DFT results

Formula & Space group & System & Method & Remark & Total iron spin population [electrons] & Total silicon spin population [electrons] \\
\hline
diamond cubic Si & Fd$\bar{3}$m & iron on a lattice site, net charge +1, electron spin 3/2, roughly Cs local symmetry & r2SCAN on HSE06 geometries & not fully relaxed; another electronic state than HSE06's; may be spin-contaminated; sensitive to the k-mesh & 3.17 & -0.17 \\